* V_O near the Si2N2O/Si(001) interface, interface 2, depth 2.8 Å into a-Si2N2O, 2 silicon neighbors: DFT-HSE06 (remark: one site in one model; this method missed its lab check) thermodynamic charge-state transition energy (+2/0) from the top of the silicon valence band 0.32 eV, thermodynamic transition level (+2/0), energy below the conduction band minimum of Si 0.81 eV, +2/0 trap level above the valence band edge of amorphous Si2N2O 2.00 eV, CTL (+2/0) depth below the a-Si2N2O CBM 3.01 eV
* layered hexagonal (held flat) GaN with Sc on 29.2% of the cation sites, stress-free, one quasi-random Ga34Sc14N48 cell: DFT-PBEsol a 3.435 Å, unit-cell dimension along the c axis 4.549 Å
* InGaZnO4 in the R3m structure with 11.1% Nb occupancy of the Zn positions (dopant density 1.4×10²¹ cm⁻³), Ga/Zn layer-ordered crystal, periodic neutral dopants, pristine r2SCAN cell, no SOC: LAK on r2SCAN geometries (remark: not checked against measurements) E_V(doped) − E_V(undoped) with the host cores aligned -0.202 eV, Bloch spectral weight of the VB edge 71 %, Nb share of the VB edge 0.5 %, minority-minus-majority spin splitting of the valence band maximum (VBM) 0.006 eV, CBM shift upon doping, with host-core alignment 0.011 eV, CBM spectral weight 98 %
* the gas-phase dissociative ionization e⁻ + NCl → N + Cl⁺ + 2 e⁻: B2GP-PLYP-D3(BJ)//ωB97X-D3(BJ) (remark: not checked against measurements) reaction threshold energy from thermochemistry at 0 K 15.54 eV
* pseudomorphic Ag on Au(111): DFT-PBEsol (remark: the same calculation in r2SCAN+rVV10 missed its lab check on wetting) differential formation energy per atom of monolayer 1, unstrained bulk metal reference (wetting if negative) -0.01 eV, layer-resolved formation energy per atom, ML 2, relative to unstrained bulk metal -0.02 eV, layer-resolved formation energy per atom, ML 3, relative to unstrained bulk metal 0.01 eV, surface energy change Δγ at 1 ML, with the film metal referenced to its bulk -0.03 J/m², average energy per atom to desorb the whole first monolayer as free atoms 3.10 eV, energy cost per atom of placing the first monolayer in the second layer, with the substrate's top layer above it -0.13 eV
* gaseous SnH2Me2, name: dihydridodimethyltin: ωB97M-V//ωB97X-D3(BJ) (remark: not checked against measurements) vertical IP 10.16 eV, adiabatic ionization potential 9.15 eV
* H-passivated Si(110), neutral As atom on Si's site, 1.25 nm² slab cell: RPBE//r2SCAN+rVV10 (remark: r2SCAN+rVV10 missed its lab check) segregation energy from the 6th layer to the outermost layer, negative when segregation is favoured 0.42 eV, E_seg(6→2), negative = favourable 0.11 eV, E(layer 3) − E(layer 6) 0.04 eV, segregation energy to the 4th atomic layer from the 6th (negative = energetically favored) 0.00 eV, segregation energy from the sixth atomic layer to the top atomic layer, with that site's H gone to the gas as ½ H2 (negative if favourable) -1.08 eV
* interstitial H in amorphous In-Ga oxide (In:Ga = 3:1), 180-atom sample no. 5: r2SCAN + transition-state theory (remark: a learned potential made the glass; not checked against measurements) isotope ratio of diffusion coefficients D_H/D_D at T = 100 °C 2.7, isotope ratio of diffusion coefficients D_H/D_D at T = 200 °C 2.1, isotope ratio of diffusion coefficients D_H/D_D at T = 300 °C 1.9, isotope ratio of diffusion coefficients D_H/D_D at T = 400 °C 1.7
* ZrO2:Sr (3.12 cat%) in the monoclinic P21/c phase with compensating V_O on 1.56% of sites, in-plane lattice fixed to the polar phase's (111) plane at +2% biaxial strain, most stable orientation of this phase, one Zr31SrO63 special quasirandom structure: DFT-r2SCAN (remark: not checked against measurements) total energy relative to the ferroelectric orthorhombic (Pca2_1) film -8.8 meV per formula unit
* gaseous MoFCl⁻, sextet, anion of: chlorofluoromolybdenum: PBE0-D3(BJ)//ωB97X-D3(BJ) electronic energy of the quartet relative to the sextet 0.87 eV
* surface reaction CH2CHCCH* → CHCHCCH* + H* on the Si-terminated IrSi(011) surface (axes b < a < c): harmonic transition-state theory on r2SCAN+rVV10//rev-vdW-DF2 (remark: the same calculation in rev-vdW-DF2 missed its lab check on barriers) log10 k_fwd (s⁻¹) at 200 °C 6.8, log10 k_fwd (s⁻¹) at 300 °C 7.9, log10 k_fwd (s⁻¹) at 400 °C 8.6, common logarithm of the rate constant of the back reaction in s⁻¹ per site, at 300 °C and unit coverages 6.7, log10 of the reactive sticking coefficient at 300 °C 0.0
* bare RuAl (110) substrate, Ti atom (in Cl3Ti; bonded to 3 Cl, and to Ru and 2 Al of the surface) of reacted TiCl4 (split into Cl3Ti (on Al and Ru) and Cl (on Al and Ru)), surface coverage 1.00 nm⁻²: RPBE ΔSCF on r2SCAN+rVV10 geometries (remark: its lab check passed, but had no case like this; its calibration, in a metal, may not carry over; other products may be lower; less sure for a transition metal in a compound) Fermi-referenced Ti 2p3/2 XPS binding energy calibrated to a single measured peak 454.64 eV